Computed values

Q: What does PBEsol give for Zn4S2SeTe (Aem2) (remark: doubtful: it relaxed to a cell whose proportions differ from the given one's by over 8%)?
A: The formation energy from the elements is -0.64 eV/atom.

Q: What does N12 give for PdNiCuIn (Pmmm, no. 47)?
A: The cell volume per atom is 14.1 Å³ per atom.

Q: What does DD-r²SCANH give for YGaO3 (Pm-3m) (on the lattice of LaGaO3)?
A: The calculated lowest direct bandgap is 5.494 eV.

Q: What does HSE06 give for Sc8Mn3SnN2 (Amm2) (on the lattice of Sc8SnGe3N2)?
A: The electronic DOS in a window of about ±0.4 eV centered on the Fermi energy is 0.511 states/eV per atom, the degree of spin polarisation around E_F is -7.01 % and the largest local spin magnetic moment μ_spin is 4.323 Bohr magnetons.

Task: estimate the HSE06 result for Au4In3Sn3Sb2 (R3m).
Answer: calculated electronic band gap 0.00 eV

Task: estimate the PET-OMat-S+D3(BJ) (machine-learned potential) result for In₂Ga₅P₇ (R3m, no. 160).
Answer: single-crystal elastic constant C44 36.24 GPa, Poisson's ratio (Hill) 0.267, hardness (Vickers, empirical estimate) 6.284 GPa, longitudinal sound velocity v_l (polycrystalline) 5.484 km s⁻¹, transverse sound velocity v_t of the polycrystalline aggregate 3.092 km s⁻¹ and Debye temperature (elastic) 367.4 K

Task: estimate the r2SCAN result for Ba2Ag4In3Ga (P-4m2) (-0.5% uniaxial strain along [110]).
Answer: mean transverse strain ε_trans 0.212 %

Q: What does PBEsol give for Ti₂CrPt₉ (P4/mmm, no. 123) (-1% equibiaxial strain in (110))?
A: The magnetic moment is 0.26 Bohr magnetons per atom.

Q: What does PBEsol give for Ta2Re2S6TeSe (Cm) (remark: doubtful: it relaxed to a cell whose proportions differ from the given one's by over 8%)?
A: The formation energy from the elements is -0.73 eV/atom.

Task: estimate the SevenNet-l3i5 (machine-learned potential) result for RhBi₂ (C2/m, no. 12).
Answer: wavenumber of the lowest-lying optical phonon at the Brillouin zone centre (negative if imaginary) 51.09 cm⁻¹

Q: What does r2SCAN give for Sn₃Zn₃Se₄Te₂ (P3m1, no. 156)?
A: The calculated electronic band gap is 0.00 eV.

Q: What does optB86b-vdW give for CdSnGePAs (P1, no. 1)?
A: The electronic DOS in a window of about ±0.2 eV centered on the Fermi energy is 0.097 states/eV per atom.

Task: estimate the HSE06+D3(BJ) result for Mo₂TiVSe₈ (Pmm2, no. 25).
Answer: calculated electronic band gap 0.00 eV

Task: estimate the PBEsol result for Ca₂LaPt₂PdGa₃ (Amm2, no. 38) (P = 6 GPa).
Answer: cell volume per atom 18.8 Å³ per atom

Q: What does r²SCAN+rVV10 give for TiMnAu₆ (C2/m, no. 12) (remark: doubtful: it includes the strain energy of another functional's geometry)?
A: The formation energy from the elements is -0.28 eV/atom.

Q: What does PBEsol give for TiTlBr₆ (R3̄, no. 148)?
A: The single-crystal elastic constant C33 is 36.69 GPa, the single-crystal elastic constant C44 is 12.56 GPa, the Poisson's ratio (Hill) is 0.263, the longitudinal sound velocity v_l (polycrystalline) is 2.498 km s⁻¹, the transverse sound velocity v_t of the polycrystalline aggregate is 1.416 km s⁻¹ and the Debye temperature (elastic) is 152.3 K.

Task: estimate the SevenNet-0 (machine-learned potential) result for LaHfSbO₆ (P312, no. 149) (-1% equibiaxial strain in (112̄0)).
Answer: cell volume per atom 14.5 Å³ per atom

Task: estimate the r2SCAN result for Ce₂FeO₄ (I4/mmm, no. 139) (remark: doubtful).
Answer: formation energy from the elements -2.89 eV/atom

Task: estimate the r²SCAN+rVV10+SOC result for Mg₃RuPd₂InGa₂ (Amm2, no. 38).
Answer: cell volume per atom 16.7 Å³ per atom

Task: estimate the r2SCAN result for TaVMo (Imma, no. 74) (shear strain of +2.4% between the [010] and [001] directions).
Answer: average distance from each atom to its closest neighbor 2.691 angstrom, shortest Mo–neighbor distance in the first coordination shell 2.542 angstrom and d_max from Mo to its first coordination shell 2.585 angstrom

Task: estimate the r2SCAN result for ScCrFe₂C (P4/mmm, no. 123) (remark: doubtful).
Answer: cell volume per atom 12.4 Å³ per atom

Q: What does WC give for AgCuSe₂ (P2₁/c, no. 14)?
A: The electronic DOS in a window of about ±0.2 eV centered on the Fermi energy is 0.349 states/eV per atom.

Task: estimate the GLLB-SC result for Ba2PbTiO6 (Fm-3m) (+3% biaxial strain in the (001) plane, other dimensions held) (remark: doubtful).
Answer: CBM effective mass 0.42 mₑ

Task: estimate the HSE06 result for Mg₂NbO₃ (C2/m, no. 12) (remark: doubtful: a missing or small moment may come from starting with too little spin, or none).
Answer: calculated electronic band gap 0.00 eV